DFT results

Within LC-ωPBE, AuCoO2 (space group P63/mmc) is found to have a computed largest Eg near the Fermi energy of 5.766 eV and a computed HOMO-LUMO energy gap ΔEHL of 5.766 eV.